DFT results

Calculations on Co2NiSi6 [#71] (at 15 GPa) with DFT (PBE) yield a lattice parameter a of 3.707 Å, a unit cell dimension b of 5.245 Å, a unit-cell parameter c of 11.11 Å, a density of 5.304 g/cc, an average nearest-neighbour interatomic distance of 2.262 Å and a minimum distance from Ni to its nearest neighbors of 2.279 Å.